With HISS, we obtain for Sc3CoAg2 [Cmmm] ((001) in-plane biaxial strain of -1.2%) a mean atomic volume of 18.3 Å³/atom.

With HSE06, we obtain for MoWN2 [P-6m2] a mean density of states in a window of roughly ±0.4 eV centred on EF of 0.437 states/eV per atom.

Calculations on C15 ZrNi2 with MS2 yield a mean density of states in a window of roughly ±0.2 eV centred on EF of 0.957 states/eV per atom.

With SCAN+rVV10, we obtain for CuAl2-type AgIn2 (-1.5% [001] uniaxial strain) a mean density of states in a window of roughly ±0.2 eV centred on EF of 0.387 states/eV per atom.

With r2SCAN+rVV10, we obtain for 2H-NbS2 [P63/mmc] (-1% [11-20] uniaxial strain) a mean density of states in a window of roughly ±0.2 eV centred on EF of 0.867 states/eV per atom.

With PBEsol, we obtain for ZnZrO3 [R3c] an elastic stiffness coefficient c33 of 229.1 GPa, an elastic stiffness coefficient c44 of 68.66 GPa, a polycrystalline Poisson's ratio ν (Hill average) of 0.325, a speed of sound (longitudinal, polycrystalline) of 6.734 km/s, an aggregate shear-wave velocity VS of 3.430 km/s and a θD^el of 505.4 K.

Calculations on SnTe [F-43m] with PBEsol yield a formation energy per atom of 0.06 eV atom⁻¹. As measured, SnTe (Fm-3m) has a formation enthalpy of -59.4 kJ/mol.

With PBEsol, we obtain for Ga2STe2 [Imm2] a formation energy per atom of -0.39 eV atom⁻¹.

Calculations on CeAs5 [P21/m] with PET-OMat-S (machine-learned potential) yield a G_VRH of 26.90 GPa, an E_VRH of 67.24 GPa, a largest normal-mode wavenumber at the simulation cell's Brillouin-zone center of 233.2 cm⁻¹, a polycrystalline Poisson's ratio ν (Hill average) of 0.250, a speed of sound (longitudinal, polycrystalline) of 3.625 km/s and an aggregate shear-wave velocity VS of 2.093 km/s.

With PBEsol, we obtain for MgZnO2 [I-42d] (+1.5% biaxial strain in the (001) plane) a static k value of 7.5.

Calculations on Y2O2Te [I4/mmm] ((110) in-plane biaxial strain of +2%) with HSE06+BSE yield a lowest direct exciton binding energy of 0.316 eV and a lowest dipole-allowed exciton energy of 2.530 eV.

Calculations on LuNiIn2 [Cmcm] ((001) in-plane biaxial strain of +1.2%) with PBEsol yield a mean atomic volume of 19.6 Å³/atom.

With r2SCAN+rVV10, we obtain for CBrAs [R3m] a mean atomic volume of 29.1 Å³/atom.

With PET-OMat-S (machine-learned potential), we obtain for NbMo3Co3 [P-6m2] (-1.5% [11-20] uniaxial strain) a total energy per atom referenced to zero strain of 3.176 meV per atom and a stress along the uniaxial loading direction (positive for tension) of -5.005 GPa.

Calculations on AgAlPbTe4 [I-4] with HSE06 (remark: doubtful: it includes the strain energy of another functional's geometry) yield a formation energy per atom of -0.29 eV atom⁻¹.

Calculations on ordered ZrSi1.5Ge0.5 [Amm2] with RPA@r2SCAN yield a formation energy per atom of -0.61 eV atom⁻¹.